First-principles data

[rSCAN] Ta3Pd2 (space group I4/mmm), Va(Ta)× (next to 5 Pd and 9 Ta), 25-atom cell, Pd-rich (remark: doubtful: it includes the strain energy of another functional's geometry): E_f = 2.51 eV
[r²SCAN+SOC] SrAuP (space group P-6m2), Ca(Sr) (site 1 of 2), 1 in 12 (remark: doubtful: it includes the strain energy of another functional's geometry): ΔE_sub = 0.20 eV
[N12] Hf4Fe4Ir2Rh2Al3In (space group Fmm2): V/N = 14.5 Å^3/atom
[HISS+SOC] Lu2Te3(001) surface (space group Fddd), 6.3 Å film: valence band maximum below the vacuum level = 5.32 eV
[SevenNet-0 (machine-learned potential)] Co2Ag3Cu (space group P3m1): Hill shear modulus = 33.99 GPa, VRH Young's modulus = 93.09 GPa, elastic stiffness coefficient c11 = 199.9 GPa, elastic stiffness coefficient c12 = 126.4 GPa, elastic stiffness coefficient c13 = 68.80 GPa, elastic stiffness coefficient c33 = 163.3 GPa
[r²SCAN] ZrTi2Mo (space group P4/mmm), W(Ti), 1 in 16: density of states within about 0.4 eV of the Fermi energy = 1.292 states/eV per atom
[r²SCAN+D3(BJ)-ATM] MgLa3Pt2AuIn2 (space group Amm2), Ge substituting for In, 1 in 8: density of states within about 0.4 eV of the Fermi energy = 0.594 states/eV per atom
[r²SCAN] Pd16Al15Ga (space group Fm-3m): unit-cell parameter a = 12.21 Å
[r²SCAN] B-Ta2O5 (space group C2/c), Na(Ta), 1 in 8: ΔE_sub = 13.37 eV
[MACE-MPA-0 (machine-learned potential)] YbPt3 (space group Pm-3m), Co(Pt), 1 in 24: ΔE_sub = 0.94 eV
[LDA] TaCl3Br (space group C2/m) (remark: doubtful: it relaxed to a cell whose proportions differ from the given one's by over 8%): formation energy = -1.73 eV/atom
[HSE06+D3] Li2Y2IBr7 (space group Cm): ΔH_mix relative to LiYI4 (P2/m) and LiYBr4 (P2/m) = 3.080 meV atom⁻¹
[optB86b-vdW] Nb12Ga6B5C (space group P-31m) (remark: doubtful: it includes the strain energy of another functional's geometry): ΔH_mix relative to Nb2GaC (P63/mmc) and Nb2GaB (P63/mmc) = -8.934 meV atom⁻¹
[PET-OMAD-S+D3(BJ) (machine-learned potential)] ZrSn4S10 (space group C2/m), two-dimensional crystal, 1 layer: formation energy = -0.67 eV/atom
[r²SCAN] In5Ga2Sb7 (space group F222), Sn(In) (site 3 of 3), 1 in 15: ΔE_sub = 0.29 eV
[PBEsol+U] Na2UF6 (space group P321), neutral Na vacancy, 27-atom cell: net spin magnetization integrated over the cell = 5 μB, largest single-site spin moment (m_max) = 1.704 μB
[MS-PBEl] K2CuVS4 (space group Fddd), As(S), 1 in 16: theoretical occupied-unoccupied gap = 0.524 eV
[r²SCAN] CoPd7 (space group Fm-3m), Va(Pd)× (next to 12 Pd), 32-atom cell: average outward relaxation of the first-neighbor shell around the defect = -0.047 Å, greatest distance moved by any host atom = 0.047 Å
[r²SCAN] ZrTiGe2O8 (space group P2), Va(O)× (next to 2 Ge and 1 Zr), 24-atom cell: average outward relaxation of the first-neighbor shell around the defect = -0.072 Å, greatest distance moved by any host atom = 0.612 Å
[HISS] A15 Mo3Pt, Sc(Mo), 1 in 24: density of states within about 0.4 eV of the Fermi energy = 0.632 states/eV per atom
[r²SCAN] LaYbO3 (space group Pnma), (100) surface, 9.0 Å film (remark: 4f levels left out): electron affinity = 1.95 eV
[HSE] Cs2NaCrF6 (space group Fm-3m): net spin moment = 0.30 μB per atom
[HSE] RhNi3Al4 (space group P4/mmm): density of states within about 0.4 eV of the Fermi energy = 0.349 states/eV per atom
[HSEsol] Mo2GaC MAX phase (space group P63/mmc), Hf substituting for Mo, 1 in 16: density of states within about 0.4 eV of the Fermi energy = 0.449 states/eV per atom